First-principles data

the reaction CH2C(O)CCO* + O* → CHC(O)CCO* + OH* on Ir(211) / harmonic transition-state theory on r2SCAN+rVV10//rev-vdW-DF2 (remark: the same calculation in rev-vdW-DF2 missed its lab check on barriers) / common logarithm of the rate constant of the forward reaction in s⁻¹ per site, at 200 °C and unit coverages: -4.8 / common logarithm of the rate constant of the forward reaction in s⁻¹ per site, at 300 °C and unit coverages: -1.8 / common logarithm of the rate constant of the forward reaction in s⁻¹ per site, at 400 °C and unit coverages: 0.4 / log₁₀(k_−1/s⁻¹), reverse step, per site with θ = 1 for each reacting adsorbate, T = 300 °C: -1.9
CH3NCH(a) → CH3N(a) + CH(a) on the cobalt (0001) surface / harmonic transition-state theory on RPBE//rev-vdW-DF2 (remark: the barrier may be too low, as DFT didn't follow the whole path) / log10 of the forward rate constant in s⁻¹ at 200 °C: 2.6 / log10 of the forward rate constant in s⁻¹ at 300 °C: 4.5 / log10 of the forward rate constant in s⁻¹ at 400 °C: 5.8 / log₁₀(k_−1/s⁻¹), reverse step, per site with θ = 1 for each reacting adsorbate, T = 300 °C: 1.6